Simulation summary

formula; space group; system; method; remark; result
a Ga vacancy near the interface of SiO2 on the polar faces of Al0.25Ga0.75N; -; 3.2 Å into the Al0.25Ga0.75N from interface 1, the metal face, (0001), of Al0.25Ga0.75N against SiO2, at a site bonded to 4 N; HSE06 hybrid DFT; one site in one model; "total spin magnetization in charge state -1 2 Bohr magnetons; d_min(N–N) across the vacancy, q = -1 3.50 Å; Hirshfeld spin moment of the N atom carrying the most spin, charge state -1 0.79 Bohr magnetons"
La2Si2O7 in non-crystalline form; -; reaction Si-O + H2S → Si-SH + H-O of one molecule with one Si-O bond, at one 1.66 Å bond picked as typical, with the attacked Si bonded to 4 O, and the leaving O to 2 Si at an angle of 118° to the bond; r²SCAN+rVV10; "barely checked against measurements; a learned potential made the glass; other bonds change too; probably about 0.2 eV too low, to judge by coupled cluster on molecules; the search is unsure in glasses with a metal; the highest of 2 saddles; includes the molecule's move from another atom, where it may react more easily; a higher saddle may lie on the way"; energy barrier relative to the most stable pre-reaction complex at the bond 1.01 eV
LiTaO3 (lithium metatantalate); R3c; LiNbO3-type structure, in biaxial tension in (11-20), equal strains in the plane, free along its normal; r2SCAN meta-GGA; -; "dilatation (V − V_0)/V_0 at ε_biaxial = 0.8% 1.1 %; dilatation (V − V_0)/V_0 at ε_biaxial = 2% 2.9 %; dilatation (V − V_0)/V_0 at ε_biaxial = 4% 5.8 %; dilatation (V − V_0)/V_0 at ε_biaxial = 6% 9.0 %"
gallium zinc oxide (amorphous, 1 Ga per 2 Zn); -; "Zn atom (bonded to 5 O; 3.58 Å from the defect) at interstitial H (charge -1; as H on metal; nearest metals Zn at 1.6 Å, Zn at 1.6 Å, Ga at 3.0 Å, Zn at 3.5 Å and Zn at 3.6 Å)"; r2SCAN meta-GGA; "not checked against measurements; a learned potential made the glass; usually not the lowest form at this charge; includes a lasting rearrangement of the glass; without the cell's charged background, about 0.2 eV higher per unit of positive charge; with the core hole its sign may differ"; "initial-state Zn 1s core-level shift (CLS) from the mean Zn binding energy in the defect-free film -0.67 eV; initial-state Zn 1s core-level binding energy shift relative to the same atom in the defect-free structure -0.15 eV"
A-lanthanum sesquioxide; -; Si_La-H_i pair, charge -2, atom: O with 3 La at 2.28 to 2.33 Å, 3.5 Å from the defect; r2SCAN meta-GGA; -; "ground-state partial charge on oxygen from Bader analysis -1.34 e; shift in the QTAIM atomic charge of O from its value in the defect-free crystal 0.02 e"
bare W(110) surface; -; "surface W atom (bonded to H and 10 W, and to C of the adsorbate; level with the adsorbate-free surface's top heavy atom; one of 2 alike) beside the adsorbed product of the step NMe2* → MeN=CH2* + H* (earlier: NMe2 is adsorbed alone), coverage 0.88 per nm²"; r²SCAN+rVV10; the product may have lower forms; "interatomic distance between bonded W and H atoms 2.04 Å; shortest W–W bond length 2.68 Å; longest W-W bond distance 3.28 Å; length of the W-C bond to the adsorbed species 2.25 Å"
MgZnO2 (Pmc2₁) with 6.25% Mo substitution for Mg (1.3×10²¹ cm⁻³); -; ordered alloy, periodic array of neutral dopants, at the undoped r2SCAN lattice, site symmetry 1, no spin-orbit coupling; r2SCAN meta-GGA; "the same calculation in HSE06 missed its lab check; another form is close in energy, and other methods may prefer it"; "Moss–Burstein shift from rigid-band filling of the pure host to the same electron concentration 1.109 eV; optical effective mass m*_opt from rigidly filling the undoped host's conduction band with as many electrons 0.506 m_e; unscreened plasma frequency ħω_p (rigid-band model of the undoped host, same electron density) 1.90 eV"
orthorhombic Hf0.5Zr0.5O2 between TiN(111) electrodes with 5.6 more O per nm²; -; "Ti atom (bonded to 5 N at 2.04 to 2.14 Å; 2.2 Å from the defect's centre; 2.3 Å into the electrode from the electrode's outer plane that the polarization points towards) at an N vacancy (3.5 Å into the electrode from the electrode's outer plane that the polarization points towards) in a stack"; PBEsol ΔSCF on r²SCAN geometries; "atoms' shifts narrowly missed their lab check; one small model of the interface; the oxide has a head-to-head domain wall"; "Ti 2p3/2 core-electron binding energy (CEBE) from the Fermi level, with one-line calibration to experiment 455.31 eV; Ti 2p core-level shift relative to the mean binding energy inside the defect-free electrode -0.29 eV; initial-state (IS) core-level shift ΔE_IS of Ti 2p, with the mean binding energy inside the electrode of the defect-free system taken as zero -0.33 eV; Ti 2p BE shift due to core-hole screening, relative to the mean line inside the electrode with the defect absent 0.04 eV"
thermal ALD of ScSi on Sc/Si-terminated ScSi(010) (axes c < a < b) from Sc(acac)3, then SiHCl3, then H2; -; doses: 10 Pa for 2 s then 100 Pa for 10 s then 100 Pa for 10 s, with 5 s purges, acac: acetylacetonate; a mean-field microkinetic model on rev-vdW-DF2 (worse than guessing on published processes); "this model missed its lab check; the model has no silicide that is richer in Si; the precursor already loosens a ligand as it lands; the model has no sink for the precursor's carbon, so any that stays limits growth; some by-products' volatility is assumed; saturation is unsure, as dense layers rebuild the surface; no growth of ScSi, with solid Sc2O3 favoured; that may be false, as this functional puts deposition too far uphill"; net number of Sc atoms deposited per unit area per cycle at 400 °C 0.00 atoms/nm²
amorphous phase of In-Ga-Zn-O with 2:1:3 cation stoichiometry; -; O atom (neighbours Ga at 1.86 Å (which has 4 O), Zn at 1.96 Å (4 O), Zn at 2.05 Å (4 O), In at 2.26 Å (6 O)), defect-free, quenched sample 3, 1 eV broadening, energy scale calibrated to ZnO's measured peak; r²SCAN with a full core hole; "such values missed their lab check; a learned potential made the glass"; "O K-edge XANES onset energy at σ = 0.25 Mb 532.51 eV; spectral centroid E_c of the oxygen K-edge absorption in the range 528 to 548 eV 538.60 eV; position of the 1st of 2 absorption peaks at the O K edge 534.4 eV; energy of the 2nd of 2 peaks in the O K-edge XANES 537.8 eV"
Al2SbAs; P-4m2; Bi on Al's site, an ordered alloy, with the pure elements as reservoirs; r²SCAN+rVV10 with HSE06 band edges; not checked against measurements; "midgap formation energy 1.98 eV; q minimizing the formation energy E_f(q) at E_F = E_g/2 above the VBM 0.00 e"
gaseous SeMe(NHtBu); -; name: (tert-butylamido)(methyl)selenium; binary-encounter-Bethe (BEB) theory on G0W0 levels//ωB97X-D3(BJ); this method missed its lab check; total electron ionization (EI) cross-section maximum 22.3 Å²
fluorinated monoclinic HfO2(001), with 7.6 bridging F per nm²; -; Cl atom (bonded to Cl) of intact adsorbed Cl2, coverage 0.95 per nm²; r²SCAN on r²SCAN+rVV10 geometries; "one of several forms of this termination; the surface is metastable, as it has a lower form"; Bader effective charge of chlorine in the ground state -0.01 e
gaseous YCl3(thf); -; name: trichloro(tetrahydrofuran)yttrium; B2GP-PLYP-D3(BJ)//ωB97X-D3(BJ); not checked against measurements; "vertical IP 10.58 eV; IP_ad 9.67 eV; adiabatic electron affinity (EA_a) 0.32 eV; anion VDE 1.10 eV"
SiO2 film on the Si(001) substrate in model 3; -; "Si atom (bonded to 1 N at 1.71 Å and 3 Si at 2.30 to 2.39 Å; bonded to the added N; 0.8 Å into the Si from the interface) at a Si dangling bond (backed by three Si, a centre of the Pb family) with added NH2 (charge 0; 0.1 Å into the amorphous SiO2 from the interface) in a stack"; HSE06 ΔSCF; "atoms' shifts narrowly missed their lab check; one small model of the interface; the frozen core made Si's shifts 12% too large in test molecules"; Si 2p BE shift (zero at the mean line inside defect-free Si) 0.26 eV
aqueous cleavage of the Ti-N bond of Ti(NH2)3-NHTi(NH2)3 (a cluster model of a nitrogen-rich nitride of Ti) by HO2⁻ (keeping its O-O bond); -; 3 further explicit waters, etchant at 1 mol/L, an alternative to the lowest path found, a path on which the metal first binds the new group; PBE0-D3(BJ)/SMD//B3LYP-D4; "this method missed its lab check; the metal has fewer neighbors than in many solids, so may react far more easily than its film; the metal may hold too few waters; ωB97M-V's barriers on metals are below measured ones; forms with a further bridge, which can be much lower, were left out"; largest free energy barrier at 25 °C measured from the reactants or any preceding minimum 37.0 kJ/mol
clean MgO(100); -; Ti atom (bonded to 4 O, and to O of the surface) of intact adsorbed Ti(OiPr)4, coverage 0.57 per nm²; r²SCAN ΔSCF on r²SCAN+rVV10 geometries; "not checked against measurements; less sure for a transition metal in a compound"; initial-state part of the Ti 2p3/2 shift (relative to Ti bonded to 4 O in gaseous Ti(OiPr)4) 0.71 eV
amorphous In-Zn oxide (In:Zn = 1:1); -; "O atom (bonded to 4 In; 3.13 Å from the defect) at an O vacancy (charge 0; the missing O was bonded to 3 In; nearest metals In at 2.0 Å, In at 2.3 Å, In at 2.6 Å, Zn at 3.2 Å and Zn at 3.3 Å)"; r2SCAN meta-GGA; "not checked against measurements; a learned potential made the glass; it may ionize in a larger cell; with the core hole its sign may differ"; "initial-state O 1s core-level shift (CLS) from the mean O binding energy in the defect-free film -0.06 eV; initial-state O 1s core-level binding energy shift relative to the same atom in the defect-free structure 0.09 eV"
Si2H6* + Cl* → SiH3SiH2* + HCl* step on Si-terminated CoSi2(111) bearing a Cl precoverage of 9.0 atoms per nm²; -; 1.12 nm² cell; harmonic transition-state theory on RPBE//rev-vdW-DF2; "the surface itself rearranges; the layer rearranges into a higher form than its reference, and a lower one may exist; the barrier may be too high, as the path starts above the reactants' lowest state; may include a further rebuilding of the surface"; "log10 of the forward rate coefficient in s⁻¹ per surface site at 200 °C, for unit coverages of the reactants -25.5; log10 of the forward rate coefficient in s⁻¹ per surface site at 300 °C, for unit coverages of the reactants -19.1; log10 of the forward rate coefficient in s⁻¹ per surface site at 400 °C, for unit coverages of the reactants -14.6"
zircon (ZrSiO4); -; F_O-P_Si pair, charge +1, spin 1/2, about Cs symmetry, nucleus: Si with 4 O at 1.63 to 1.65 Å, 2.72 Å from the atom with the most spin; HSE06 hybrid DFT; "this charge is never the stable one; the isotropic part lacks core polarization"; "weakest principal silicon-29 hyperfine coupling 14.4 MHz; median-magnitude eigenvalue of A(²⁹Si) 17.3 MHz; ²⁹Si principal hyperfine coupling constant of largest magnitude 17.5 MHz"
zinc-blende gallium monoarsenide; F-43m; Ga_As-Te_As pair, charge 0, spin 1/2, about Cs symmetry, nucleus: Ga with 1 Ga at 2.39 Å, 2 As at 2.44 Å and 1 Te at 2.77 Å, 2.39 Å from the atom with the most spin; HSE06 hybrid DFT; the isotropic part lacks core polarization; "⁶⁹Ga principal hyperfine coupling constant (smallest in magnitude) 202 MHz; middle principal value of A(⁶⁹Ga) by magnitude 211 MHz; ⁶⁹Ga principal hyperfine coupling constant (largest in magnitude) 247 MHz"
reaction Al(CH3)2(Cp)* → Al(CH3)2* + (Cp)* on Al/Cu-terminated θ-CuAl2(101); -; -; harmonic transition-state theory on rev-vdW-DF2; this method missed its lab check on barriers; "200 °C forward rate constant, log10(k/s⁻¹) 9.3; 300 °C forward rate constant, log10(k/s⁻¹) 10.0; 400 °C forward rate constant, log10(k/s⁻¹) 10.5; log10 k_b (s⁻¹ per site, unit coverages) at 300 °C 8.2; base-10 logarithm of the reactive sticking coefficient at 300 °C 0.0"
non-crystalline SiO2 with Si-CH3 groups at 4.1 per nm²; -; one impact of a neutral 25 eV H atom, incident along the normal, on a line that passes 0.98 Å from H 1.2 Å above the top and 1.54 Å from H 1.4 Å above the top, slab at 0 K; r²SCAN molecular dynamics; "one trajectory, not a mean; a learned potential made the glass"; "maximum E_recoil over all C atoms of the slab 0.02 eV; maximum E_recoil over all H atoms of the slab 0.03 eV"
TiC (titanium(IV) carbide); Fm-3m; V_C–S complex, S next to 6 Ti; r2SCAN meta-GGA; "not checked against measurements; the lowest interstitial has a host atom off its site, which may take a high barrier to reach; in the undisturbed crystal it would dissolve less, bind to vacancies much more strongly and perhaps move faster"; "binding energy of interstitial sulfur to the vacancy excluding ZPE (positive for attraction) 4.21 eV; vacancy trapping energy of interstitial sulfur with zero-point correction (positive when trapping is favorable) 4.21 eV"